## In₄AuNi₂ in R-3m
PET-OMat-S (machine-learned potential) results
mean atomic volume: 20.4 Å^3/atom

## ZnIr₄Fe, (110)-oriented film, thickness: approx. 8 Å
LDA results
remark: not the ground state
calculated Eg: 0.00 eV

## TaTi₂Ge in P4/mmm, (110) slab, 7.0 Å thin film
PET-MAD-S 1.6 (machine-learned potential) results
surface energy σ: 2.02 J m⁻²

## CrPbCs₂Cl₆ in I4/m, Bi(Pb) defect, substituted fraction x = 1/4
HSE06 results
electronic DOS in a window of about ±0.4 eV centered on the Fermi energy: 0.102 states/eV per atom
spin polarisation near the Fermi level: 94.85 %
net spin magnetization integrated over the cell: 17 μB
maximum site-projected spin moment: 3.736 μB

## orthorhombic germanium monosulfide in Pnma, Si(S) defect, dopant: Si, 12.5%
r²SCAN+rVV10 results
a: 10.93 Å
b lattice parameter: 3.667 Å
unit-cell edge length c: 4.055 Å
average bond length at the dopant site (3 nearest neighbors): 2.642 Å
volumetric strain based on volume per atom: -4.807 %

## InCa₅ in P4/mmm, Inᵢ⁰ defect, 24-atom supercell, Ca-rich conditions
HSE06 results
remark: doubtful: it includes the strain energy of another functional's geometry
ΔEf: 1.24 eV

## alpha-titanium, Ga(Ti) defect, substituted fraction x = 1/36
HSE06 results
ΔE_sub: -1.01 eV

## MgNbCo2, (110) film, about 11 Å thick, with Ag for the outermost Mg
HSEsol results
electronic DOS in a window of about ±0.2 eV centered on the Fermi energy: 0.498 states/eV per atom

## ordered Rb₀.₅K₀.₅MgH₃ in P4/mmm, V(H)⁰ defect (site 2 of 3), 40 atoms/cell
rSCAN results
calculated max. energy gap near EF: 1.980 eV
calculated energy of the lowest unoccupied state relative to the highest occupied state: 0.739 eV

## BiInS in C2/m, freestanding sheet, 5L
rVV10 results
cleavage energy Ecl: 0.44 J m⁻²

## ordered Rb₀.₅Na₀.₅Mg₀.₂₅Cd₀.₇₅Bi in Fmm2
PBEsol results
Voigt–Reuss–Hill shear modulus: 8.19 GPa
Hill Young's modulus EH: 21.22 GPa
largest normal-mode wavenumber at the simulation cell's Brillouin-zone center: 213.0 cm⁻¹
enthalpy of mixing ΔH_mix from the P4mm end members RbNaMg₂Bi₂ and RbNaCd₂Bi₂: -3.742 meV per atom
VRH Poisson's ratio: 0.296
aggregate compressional wave velocity VP: 2.183 km s⁻¹

## Ir₃HfY₂ in P4/mmm, Ag(Ir) defect (12-fold site), substituted fraction x = 1/27
OFR2 results
remark: doubtful
electronic DOS in a window of about ±0.4 eV centered on the Fermi energy: 0.466 states/eV per atom